Calculated properties

crystal  symmetry  system  method  mean density of states in a window of roughly ±0.2 eV centred on EF [states/eV per atom]
rhombohedral Ca2LaN2 (11-20) surface  R-3m, No. 166  3.7 Å film  HISS  0.196
hexagonal LaRhGa (11-20) surface  P6_3/mmc, No. 194  8.7 Å film  DFT (r2SCAN)  0.699